Simulation summary

## Hf4N5Zr [Cm, no. 8], neutral Vac_{Hf} center (site 2 of 4), periodic cell with 30 atoms
DFT-r2SCAN results
DOS within ~0.4 eV of E_F: 0.283 states/eV per atom

## Co2PtNi3Si6 [Pm]
DFT-PBEsol results
DOS within ~0.4 eV of E_F: 0.287 states/eV per atom

## Mo3S8Ti [P-6m2, no. 187]
PBE+D3(BJ) results
DOS within ~0.4 eV of E_F: 0.136 states/eV per atom

## Ta7NbC8 [C2/m]
DFT-r2SCAN results
DOS within ~0.4 eV of E_F: 0.306 states/eV per atom

## SiTa2 [I4/mcm, no. 140], Sn_{Si} center, dopant: Sn, 25%
DFT-PBEsol results
DOS within ~0.4 eV of E_F: 0.596 states/eV per atom

## Au3Co [Pm-3m, no. 221]
DFT-PBEsol results
remark: doubtful
DOS within ~0.4 eV of E_F: 1.164 states/eV per atom

## CoO2Pd delafossite
WC results
DOS within ~0.4 eV of E_F: 0.427 states/eV per atom

## C15 Cu2Mg, neutral Mg_{Cu} center, periodic cell with 24 atoms
DFT-r2SCAN results
DOS within ~0.4 eV of E_F: 0.368 states/eV per atom

## SnSi2Ge3 [P3m1], Bi substituting for Sn, 1 in 4
DFT-PBE results
DOS within ~0.4 eV of E_F: 0.163 states/eV per atom

## S4SnTi [C2/m, no. 12], Ga_{Ti} center, dopant: Ga, 16.7%
DFT (LDA) results
remark: doubtful
DOS within ~0.4 eV of E_F: 0.243 states/eV per atom

## AsGaInSb [P3m1, no. 156], Pb_{Ga} center, substitution level 1/9
DFT-PBE results
DOS within ~0.4 eV of E_F: 0.190 states/eV per atom

## Ga3Zr [I4/mmm, no. 139], Sc_{Zr} center, substitution level 1/9
DFT-PBEsol results
DOS within ~0.4 eV of E_F: 0.313 states/eV per atom

## MnZnTe2 [Pnnm]
DFT (LDA) results
DOS within ~0.4 eV of E_F: 0.757 states/eV per atom
spin polarization near E_F: -43.15 %
largest local spin magnetic moment μ_spin: 2.717 μ_B

## WGeSi [I4mm], Ta substituting for W, 20% Ta
revTPSS results
DOS within ~0.4 eV of E_F: 0.243 states/eV per atom

## B1 InN, Pb_{In} center, substitution level 1/16
DFT-PBEsol results
DOS within ~0.4 eV of E_F: 0.067 states/eV per atom

## Nb3V2CN4 [Amm2]
DFT-r2SCAN results
remark: doubtful
DOS within ~0.4 eV of E_F: 0.353 states/eV per atom